TaZrS₃Te (space group P3m1, no. 156), using the TaMoS₃Te cell parameters by r2SCAN+D3(BJ) -> density of states N(E) averaged over approximately EF ± 0.2 eV 0.789 states/eV per atom
ScCo2Sn (space group Fm-3m), -1.5% biaxial strain in the (001) plane by LDA (VWN) -> magnetic moment 0.25 Bohr magnetons per atom; vs measured: unstrained ScCo2Sn (Fm-3m): saturation moment per atom = 0.255 μB (at 4.2 or 5 K)
HfCdZn (space group P4/nmm, no. 129) by OFR2 -> density of states N(E) averaged over approximately EF ± 0.2 eV 0.497 states/eV per atom
TaW₄Ti (space group Cmm2, no. 35) by MACE-MPA-0 (machine-learned potential) -> frequency of the lowest Γ-point optical mode (negative values denote imaginary frequencies) 50.91 1/cm